DFT results

V4AlS8 [F-43m] by PBE+D3 => spin moment of V 0.58 μB
Ti3Nd2BaO10 [P21/m] by B3LYP (remark: it relaxed far from the starting structure) => electronic permittivity 4.49
chalcopyrite SnCdP2 by PBE+D3 => calculated least direct gap 0.42 eV [experiment: band gap 1.17 eV (chalcopyrite, direct, lowest interband transition A)]
wurtzite CdS [P63mc] by RPBE => electronic permittivity 5.88 [experiment: electronic permittivity 5.2 (wurtzite, 298 K)]